Calculated properties

alpha-calcium, r2SCAN structure
functional: LAK
⟨v_F⟩: 5.88 ×10⁵ m/s

amorphous Si3N4 with 4.3×10¹⁴ cm⁻² NH2 and 4.3×10¹⁴ cm⁻² NH, reaction N-H* + Ru(tmm)(CO)3 → N-Ru(CO)3(tmm·H)* (Ru(tmm)(CO)3 = tricarbonyl(trimethylenemethane)ruthenium) at a full inhibitor layer of HCOOH (bound by HCOOH + NH2* → CHO2* + NH3; 4.3 per nm²), less one molecule per cell,, 1.16 nm² cell
functional: r2SCAN+rVV10
remark: not checked against measurements; from a constrained structure, not a true saddle; its edge-sharing tetrahedra may be unusually reactive; one patch of a glass that a learned potential made; the slab has a lower form; the true top may be higher
transition-state energy relative to the separated reactants: 0.76 eV
activation energy E_a referenced to the adsorbed state: 1.42 eV
transition-state energy difference between the inhibited and uninhibited surfaces (inhibited − uninhibited, each at its best site): 0.38 eV

silicon, C–vacancy pair, charge -2, C1 but nearly Cs symmetry, atom: the defect's C, with 3 Si as neighbours
functional: r²SCAN
remark: the ground state's spin is unsure
largest eigenvalue of the on-site force-constant matrix (all other atoms held fixed): 22.5 eV/Å²
middle eigenvalue of the on-site force-constant matrix with all other atoms held fixed: 22.2 eV/Å²
lowest eigenvalue of the single-atom Hessian (all other atoms frozen): 4.55 eV/Å²

gas-phase reaction MoCl5(thf) → MoCl5 + THF, thf: tetrahydrofuran
functional: a collision-limit estimate on CCSD(T)//PBE0-D3(BJ)
remark: not checked against measurements
log10 of the upper limit to the high-pressure-limit rate constant (s⁻¹) at 200 °C: 9.3
log10 of the upper limit to the high-pressure-limit rate constant (s⁻¹) at 300 °C: 10.9
log10 of the upper limit to the high-pressure-limit rate constant (s⁻¹) at 400 °C: 12.0

Si2N2O [Cmc21], vacancy of O, charge -2
functional: r²SCAN
remark: the vacancy's electrons may be shared out unevenly
Q_N (Bader, single atom at r = 3.7 Å from the defect centre): -2.32 e
Q_Si (Bader, single atom at r = 4.3 Å from the defect centre): 3.12 e
Q_N (Bader, single atom at r = 4.9 Å from the defect centre): -2.27 e

CHNC(CH3)NC_ads on rhodium (111)
functional: optB88-vdW//rev-vdW-DF2
remark: the same calculation in rev-vdW-DF2 missed its lab check
E_f [CH4(g)/NH3(g)/H2(g) reference]: 4.46 eV

isolated neutral Na–Cs atom pair, lowest electronic state found, spin-unrestricted
functional: scalar-relativistic r2SCAN
remark: the basis may hold a barely bound electron too tightly
number of excess majority-spin electrons at a distance of 0.35 Å: 0.00

AlB2-type scandium diboride [P6/mmm]
functional: RPBE + Boltzmann transport with electron-phonon scattering
remark: the same calculation in r2SCAN missed its lab check
phonon-limited electrical resistivity along a at 295 K: 8.12 uOhm cm
ρ_ph along the c axis at 295 K: 9.14 uOhm cm
phonon-limited ρ (295 K, from direction-averaged σ): 8.43 uOhm cm
EMFP at 295 K (ρλ product / phonon-limited resistivity): 12.1 nm

(40-41) symmetric tilt boundary about the [1-210] axis in hexagonal close-packed Ru
functional: r²SCAN
distance from the center of the largest interstitial hole to the nearest nucleus: 2.16 angstrom

MgCp2 adsorbed on bare amorphous InGaZnO4, coverage 0.86 per nm², intact
functional: HSE06-D3//r2SCAN+rVV10
remark: not checked against measurements; partly dissociated, with a bond stretched by over 18%; one small patch, and a learned potential made the glass; at best metastable, as a reacted form is lower in r2SCAN+rVV10
adsorption energy E_ads (negative = exothermic): -2.70 eV

Se(SiMe3)2 adsorbed on hydroxylated α-Al2O3(0001), with 15.3 bridging OH per nm², coverage 0.73 per nm², intact
functional: RPBE-D3//r2SCAN+rVV10
remark: not checked against measurements
adsorption energy E_ads (negative = exothermic): -0.99 eV

rutile TiO2 with 2 Bi_Ti and 1 V_O per 12-f.u. cell, lowest arrangement found, stress-free, space group P1, the ideal rutile cell's axes a ≤ b
functional: DFT-LDA
remark: not checked against measurements; the rutile cell is partly reconstructed; the rutile cell can't hold a distortion that may lower it; functionals disagree on whether it's polar; undoped rutile TiO2 comes out much too soft; includes local shifts around the defects
average Ti polar off-centering along a: 0.062 angstrom
b component of the average Ti polar displacement: 0.075 angstrom
c component of the average Ti polar displacement: 0.042 angstrom

gas-phase dissociative electron attachment e⁻ + ZnEtPh → ZnPh⁻ + C2H5
functional: B2GP-PLYP-D3(BJ)//ωB97X-D3(BJ)
remark: not checked against measurements
0 K thermochemical threshold energy: 1.69 eV

the gas-phase dissociation RuMeF2⁻ → RuF2 + CH3⁻
functional: ωB97M-V//ωB97X-D3(BJ)
remark: not checked against measurements
ΔE of dissociation at 0 K: 3.86 eV

amorphous HfO2 with 6.7 OH per nm², surface Hf atom (bonded to 6 O, and to O of the adsorbate; 3.2 Å below the adsorbate-free surface's top heavy atom) beside intact adsorbed acetic acid, coverage 0.84 per nm²
functional: r2SCAN ΔSCF on r2SCAN+rVV10 geometries
remark: its lab check passed, but had no case like this; one small patch, and a learned potential made the glass; less sure for a transition metal in a compound
Hf 4f7/2 CLS relative to the substrate component: 0.38 eV
Hf 4f7/2 CLS in the initial-state approximation, relative to the substrate peak: 0.28 eV
final-state (screening) contribution to the Hf 4f7/2 binding energy shift from the substrate line: 0.10 eV

a CuInP2S6-type monolayer of CuInP2Se6, in a form that is antipolar, with alternate rows of cells reversed, on the polar form's lattice
functional: DFT-LDA
remark: not checked against measurements
E_rel (reference: polar phase): 22.5 meV per 10-atom cell

amorphous In-Zn oxide (In:Zn = 1:2), In atom (neighbours O at 2.05, 2.07, 2.15 and 2.18 Å; nearest metal In at 3.14 Å; 5.0 Å from the defect) at an O vacancy holding one H (charge 0; as H on metal; the missing O was bonded to 1 In and 2 Zn; nearest metals Zn at 1.8 Å, Zn at 2.0 Å, In at 2.1 Å, In at 3.2 Å and Zn at 3.3 Å)
functional: HSE06 on r2SCAN geometries
remark: a learned potential made the glass; it may ionize in a larger cell; this form is never the stable one in HSE06
s-projected atomic spin population (PAW sphere): 0.054 electrons
n_p↑ − n_p↓ within the atomic PAW sphere: 0.040 electrons
local d spin magnetization in the PAW sphere: 0.016 electrons

reaction Ta(N(CH3)2)5(g) + 2 SiH3CH3(g) → TaSi2(s) + 5 HCN(g) + 9/2 H2(g) + 7 CH4(g)
functional: RPBE//rev-vdW-DF2
remark: this method missed its lab check, putting depositions too far uphill
reaction energy (electronic): 2.57 eV
Gibbs reaction energy at 200 °C, all gases at 1 bar each: -7.62 eV
Gibbs reaction energy at 300 °C, all gases at 1 bar each: -9.47 eV
Gibbs reaction energy at 400 °C, all gases at 1 bar each: -11.32 eV

O vacancy near the amorphous Al2O3/amorphous SiO2 interface, 6.1 Å into the amorphous SiO2 from interface 1, total charge 0, reaction: among the atoms of Si-Si + H2, a step that breaks H-H and forms Si-H and Si-H
functional: r2SCAN+rVV10
remark: one path at one site in one model; a more direct path may be much lower; may include a change elsewhere in the stack; not checked against measurements
transition-state energy, E_TS, with the bare neutral site and H2 in the gas phase as the energy zero: 0.90 eV

c-indium oxide, interstitial Fe (Fe_i) diffusion, path: the lowest for long-range travel, charge +3
functional: r²SCAN
remark: the supercell may bias an open shell's anisotropy; not checked against measurements
minimum ∂E_m/∂ε_biax over orientations, (001) plane, tensile strain positive: -137 meV/%
dE_m/dε for in-plane biaxial strain, (001) plane (ε > 0 in tension, max. over orientations): -12 meV/%
lowest (signed) strain coefficient of the migration energy among orientations, under uniaxial tension along [110]: -90 meV/%
maximum strain derivative of the migration barrier over orientations, uniaxial stress along [110] (tensile strain positive): 68 meV/%

ZrO2 (Pca2₁) doped with Ti at 3.12% of the cation sublattice, stress-free, one quasi-random Zr31TiO64 cell, uniform polarization reversal with the polar and spacer layers swapping roles
functional: r2SCAN+rVV10
remark: not checked against measurements; the band's highest image may be no saddle; another path to the same state is lower
ferroelectric switching barrier: 96.7 meV per formula unit

gas-phase dissociative electron attachment e⁻ + GeMe(SiH3) → GeMe + SiH3⁻
functional: PBE0-D3(BJ)//ωB97X-D3(BJ)
remark: not checked against measurements
0 K thermochemical threshold energy: 1.05 eV

wurtzite-type AlN containing Zr at 6.25% of cation sites and charge-balancing cation vacancies at 2.08% of cation sites, (0001) film at -2% biaxial strain, one quasi-random Al44Zr3N48 cell, single domain
functional: GGA-PBEsol
remark: not checked against measurements
piezoelectric coefficient e33: 2.17 C/m²
piezoelectric coefficient e31: -0.81 C/m²
piezoelectric coefficient e15: -0.46 C/m²
effective thin-film piezoelectric coefficient e31,f: -1.59 C/m²

dissociative electron capture by gaseous WCl(OH) to give W(OH)⁻ and atomic chlorine
functional: PBE0-D3(BJ)//ωB97X-D3(BJ)
remark: not checked against measurements; a ground state's spin is unsure
0 K thermochemical threshold energy: 3.90 eV

the fourth transition state in the aqueous cleavage of the Si-N bond of Si(OSiH3)(NH2)2-NHSiH3 (a cluster model of silicon oxynitride) by HF2⁻, 3 further explicit waters, etchant at 1 mol/L, associative path; at this point: Si-N breaks
functional: ωB97M-V/SMD//B3LYP-D4
Si–N(leaving group) Wiberg bond index: 0.19
IAO atomic charge at the Si centre: 1.84 e
charge of the departing N atom in the intrinsic atomic orbital basis: -0.99 e

the reaction CHNH* → CH* + NH* on Mo(110)
functional: rev-vdW-DF2
C-N separation at the saddle point for the dissociating bond: 1.93 angstrom
magnitude of the TS imaginary frequency with the slab atoms held fixed: 444 cm⁻¹
net charge on the adsorbate at the saddle point (Bader partitioning): -1.35 e
ΔZPE‡ (forward): -0.08 eV

reaction AlH3(N(CH3)3)* → AlH2(N(CH3)3)* + H* on Al/Sc-terminated Al3Sc(111) precovered with 16.4 Al per nm², 1.16 nm² cell
functional: harmonic transition-state theory on RPBE//rev-vdW-DF2
remark: the barrier may be too high, as the path starts above the reactants' lowest state; the surface itself rearranges; may be too fast, as any rise to the separated fragments isn't counted
common logarithm of the reaction probability per molecule striking the surface from the gas at 300 °C: -5.5

one Al atom adsorbed on 4% biaxially tensile-strained free-standing pristine monolayer h-BN, where it lands
functional: r2SCAN+rVV10
remark: this method missed its lab check
atom-to-midplane distance of the sheet: 2.32 angstrom

reaction 2 Mo(s) + NH3(g) → Mo2N(s) + 3/2 H2(g)
functional: r2SCAN+rVV10//rev-vdW-DF2
remark: not checked against measurements
reaction energy (electronic): -0.12 eV
Gibbs reaction energy at 200 °C, all gases at 1 bar each: -0.61 eV
Gibbs reaction energy at 300 °C, all gases at 1 bar each: -0.64 eV
Gibbs reaction energy at 400 °C, all gases at 1 bar each: -0.69 eV

amorphous SiO2 with an orthorhombic HfO2(100) overlayer, O atom (bonded to 3 Hf at 2.03 to 2.16 Å; 5.7 Å into the orthorhombic HfO2 from the interface) in a stack
functional: HSE06 ΔSCF
remark: atoms' shifts narrowly missed their lab check; one small model of the interface
ΔBE(O 1s) vs. the o-HfO2 interior mean: -0.23 eV

aqueous cleavage of the Si-F bond of Si(OSiH3)3-F (a cluster model of fluorinated SiO2) by H3PO4, 3 further explicit waters, etchant at 1 mol/L, associative path
functional: LC-ωPBE-D3(BJ)/SMD//B3LYP-D4
remark: this method missed its lab check
ΔG‡ at 25 °C (maximum rise in G from the reactants or any prior minimum): 70.8 kJ/mol
lg(k/s⁻¹) per bond from Eyring theory at 25 °C and c(etchant) = 1 mol/L: 0.4

hydroxylated (111) surface of bixbyite-type Y2O3 with a bridging OH coverage of 3.1 nm⁻², N atom (in C6H6N; bonded to H and C, and to Y of the surface) of the adsorbed product of the step OH* + aniline → NHPh* + H2O, coverage 0.52 per nm²
functional: r2SCAN ΔSCF on r2SCAN+rVV10 geometries
remark: not checked against measurements; the product may have lower forms
N 1s BE shift (ref. N bonded to 2 H and C in PhNH2 gas): -3.80 eV
initial-state part of the N 1s shift (relative to N bonded to 2 H and C in gaseous aniline): -1.70 eV
final-state (screening) part of the N 1s shift (relative to N bonded to 2 H and C in gaseous aniline): -2.10 eV